At the r²SCAN level, CuCaO2 in #63 shows an energetic preference for ferromagnetism over the lowest-lying alternative ordering of -101.1 meV per magnetic atom.
According to r²SCAN, CaCoGe in Pnma has an energetic preference for ferromagnetism over the lowest-lying alternative ordering of -83 meV per magnetic atom.
According to r2SCAN+U, MnCdO2 in #166 has an energetic preference for ferromagnetism over the lowest-lying alternative ordering of -37 meV per magnetic atom.
At the r2SCAN+rVV10 level, K2CoO2 in Cmcm shows an energetic preference for ferromagnetism over the lowest-lying alternative ordering of -170 meV per magnetic atom.
According to r²SCAN, NiIr2Si in #62 has an energetic preference for ferromagnetism over the lowest-lying alternative ordering of -5 meV per magnetic atom.
At the r²SCAN level, MnLiN in #129 shows an energetic preference for ferromagnetism over the lowest-lying alternative ordering of -733 meV per magnetic atom.
According to GGA-PBE, TiCrO4 in #13 has an energetic preference for ferromagnetism over the lowest-lying alternative ordering of 17.2 meV per magnetic atom.
According to r2SCAN+U, K2Fe4O7 in P-31m has an energetic preference for ferromagnetism over the lowest-lying alternative ordering of -268.9 meV per magnetic atom.
At the r2SCAN+U level, CoScF6 in P21/c shows an energetic preference for ferromagnetism over the lowest-lying alternative ordering of -114 meV per magnetic atom.
According to r²SCAN, Rh3VTi2As3 in #119 (remark: the magnetic order is undecided) has an energetic preference for ferromagnetism over the lowest-lying alternative ordering of 1 meV per magnetic atom.
At the r2SCAN+U level, Fe2MnCoO6 in #146 shows an energetic preference for ferromagnetism over the lowest-lying alternative ordering of -131 meV per magnetic atom.
At the r²SCAN level, Fe2NbVO6 in R3 shows an energetic preference for ferromagnetism over the lowest-lying alternative ordering of -121 meV per magnetic atom.
At the r2SCAN+U level, Co2Ba2O5 in #14 shows an energetic preference for ferromagnetism over the lowest-lying alternative ordering of -202 meV per magnetic atom.
At the r²SCAN level, LiMnNiSi in F-43m shows an energetic preference for ferromagnetism over the lowest-lying alternative ordering of 245 meV per magnetic atom.
According to r2SCAN+U, FeLiO2 in #71 has an energetic preference for ferromagnetism over the lowest-lying alternative ordering of -284 meV per magnetic atom.
At the r²SCAN level, SrFeO3 in R-3m shows an energetic preference for ferromagnetism over the lowest-lying alternative ordering of 6 meV per magnetic atom.
At the r²SCAN level, PuMnH8 in P-4n2 shows an energetic preference for ferromagnetism over the lowest-lying alternative ordering of 3 meV per magnetic atom.
At the r2SCAN+U+rVV10 level, monoclinic MnLiO2 in #12 shows an energetic preference for ferromagnetism over the lowest-lying alternative ordering of -59.2 meV per magnetic atom.
At the r2SCAN+U level, CrMnO4 in #29 shows an energetic preference for ferromagnetism over the lowest-lying alternative ordering of 16 meV per magnetic atom.
At the r2SCAN+rVV10 level, V2O2F in #12 shows an energetic preference for ferromagnetism over the lowest-lying alternative ordering of -137 meV per magnetic atom.
At the r²SCAN level, Li2Fe2OSe3 in C2 shows an energetic preference for ferromagnetism over the lowest-lying alternative ordering of -432 meV per magnetic atom.
At the r2SCAN+U level, VNbCl6 in #148 shows an energetic preference for ferromagnetism over the lowest-lying alternative ordering of -31.4 meV per magnetic atom.
At the r2SCAN+rVV10 level, Rb3TaMn2As4 in Cm shows an energetic preference for ferromagnetism over the lowest-lying alternative ordering of -68 meV per magnetic atom.
At the r²SCAN level, CrMnZnO4 in #15 shows an energetic preference for ferromagnetism over the lowest-lying alternative ordering of -52.2 meV per magnetic atom.
According to r2SCAN+U, Co2OCl2 in #70 has an energetic preference for ferromagnetism over the lowest-lying alternative ordering of -49 meV per magnetic atom.
At the r2SCAN+U level, Mn2Lu2O5 in #63 shows an energetic preference for ferromagnetism over the lowest-lying alternative ordering of -29 meV per magnetic atom.
According to r²SCAN, FeNa2O4 in #63 has an energetic preference for ferromagnetism over the lowest-lying alternative ordering of -7 meV per magnetic atom.
At the r2SCAN+U level, TiCrF7 in #74 shows an energetic preference for ferromagnetism over the lowest-lying alternative ordering of -4 meV per magnetic atom.
According to r2SCAN+U, FeCo3Cs3O8 in #81 has an energetic preference for ferromagnetism over the lowest-lying alternative ordering of -415 meV per magnetic atom.
At the r²SCAN level, IrTcF8 in C2/c shows an energetic preference for ferromagnetism over the lowest-lying alternative ordering of -15 meV per magnetic atom.